{"formula": "non-crystalline In–Ga–Zn oxide with [In]:[Ga]:[Zn] = 5:1:6", "case": "O atom (bonded to 2 In and 1 Zn at 1.91 to 2.12 Å), defect-free, melt-quenched sample 7", "xc": "HSE06 on r²SCAN geometries", "remark": "such values missed their lab check; a learned potential made the glass", "quadrupole coupling C_Q of ¹⁷O [MHz]": 5.55}
{"formula": "a-GaZnO (Ga:Zn = 5:1)", "case": "O atom (bonded to 1 Ga and 2 Zn; 2.90 Å from the defect) at an O vacancy holding two H (charge 0; as two H on metals; the missing O was bonded to 2 Ga and 1 Zn; nearest metals Ga at 1.7 Å, Ga at 1.9 Å, Zn at 2.0 Å, Ga at 3.0 Å and Ga at 3.2 Å)", "xc": "HSE06 on r²SCAN geometries", "remark": "such values missed their lab check; a learned potential made the glass", "quadrupole coupling C_Q of ¹⁷O [MHz]": 5.39}
{"formula": "non-crystalline In–Ga–Zn oxide with [In]:[Ga]:[Zn] = 1:1:2", "case": "O atom (bonded to 4 In at 2.07 to 2.47 Å), defect-free, melt-quenched sample 7", "xc": "HSE06 on r²SCAN geometries", "remark": "such values missed their lab check; a learned potential made the glass", "quadrupole coupling C_Q of ¹⁷O [MHz]": -4.24}
{"formula": "a-InZnO (In:Zn = 5:1)", "case": "O atom (bonded to 2 In and 1 Zn at 1.92 to 2.21 Å), defect-free, melt-quenched sample 6", "xc": "HSE06 on r²SCAN geometries", "remark": "such values missed their lab check; a learned potential made the glass", "quadrupole coupling C_Q of ¹⁷O [MHz]": 2.10}
{"formula": "a-InGaO (In:Ga = 1:1)", "case": "O atom (neighbours Ga at 1.82 Å (which has 4 O), Ga at 2.08 Å (4 O), In at 2.15 Å (6 O), In at 2.27 Å (6 O); 2.36 Å from the defect) at an O vacancy (charge 0; the missing O was bonded to 1 In and 2 Ga; nearest metals In at 1.5 Å, Ga at 1.8 Å, Ga at 2.5 Å, Ga at 3.0 Å and Ga at 3.6 Å)", "xc": "r²SCAN", "remark": "such values missed their lab check; a learned potential made the glass", "quadrupole coupling C_Q of ¹⁷O [MHz]": -3.27, "field-gradient asymmetry η": 0.20}
{"formula": "non-crystalline In–Ga–Zn oxide with [In]:[Ga]:[Zn] = 1:3:6", "case": "O atom (bonded to 4 Zn; 2.85 Å from the defect) at interstitial H (charge -1; as H on metal; nearest metals Zn at 1.6 Å, Zn at 1.9 Å, Zn at 2.7 Å, Ga at 2.9 Å and Zn at 3.3 Å)", "xc": "HSE06 on r²SCAN geometries", "remark": "such values missed their lab check; a learned potential made the glass; usually not the lowest form at this charge; includes a lasting rearrangement of the glass", "quadrupole coupling C_Q of ¹⁷O [MHz]": 3.00}
{"formula": "a-InGaO (In:Ga = 1:5)", "case": "O atom (bonded to 1 In and 2 Ga; 2.74 Å from the defect) at an O vacancy holding one H (charge +1; as H on metal; the missing O was bonded to 1 In and 2 Ga; nearest metals Ga at 1.9 Å, Ga at 2.1 Å, In at 2.2 Å, Ga at 3.6 Å and Ga at 3.6 Å)", "xc": "HSE06 on r²SCAN geometries", "remark": "such values missed their lab check; a learned potential made the glass", "quadrupole coupling C_Q of ¹⁷O [MHz]": 4.28}
{"formula": "non-crystalline In–Ga–Zn oxide with [In]:[Ga]:[Zn] = 2:3:1", "case": "O atom (neighbours Ga at 1.86 Å (which has 5 O), Ga at 1.91 Å (5 O), Zn at 2.03 Å (4 O); 2.8 Å from the defect) at an O vacancy holding one H (charge +1; as H on metal; the missing O was bonded to 1 In, 1 Ga and 1 Zn; nearest metals In at 1.7 Å, Zn at 2.1 Å, Ga at 2.4 Å, In at 3.2 Å and In at 3.4 Å)", "xc": "LAK on r²SCAN geometries", "remark": "such values missed their lab check; a learned potential made the glass; includes a lasting rearrangement of the glass", "quadrupole coupling C_Q of ¹⁷O [MHz]": 6.30, "field-gradient asymmetry η": 0.33}